DFT results

According to r²SCAN + spin-orbit coupling, electron carriers in hexagonal barium bromide in P-62m has a thermoelectric power (TEP) at 600 K with doping of 1e+18 per cubic centimetre of -512 μV/K, a thermoelectric power (TEP) at 600 K with doping of 1e+19 per cubic centimetre of -316 μV/K and a thermoelectric power (TEP) at 600 K with doping of 1e+20 per cubic centimetre of -138 μV/K.
According to r²SCAN + spin-orbit coupling, electron carriers in monoclinic tin niobate in C2/c has a thermoelectric power (TEP) at 600 K with doping of 1e+18 per cubic centimetre of -764 μV/K, a thermoelectric power (TEP) at 600 K with doping of 1e+19 per cubic centimetre of -566 μV/K, a thermoelectric power (TEP) at 600 K with doping of 1e+20 per cubic centimetre of -368 μV/K and a thermoelectric power (TEP) at 600 K with doping of 1e+21 per cubic centimetre of -173 μV/K.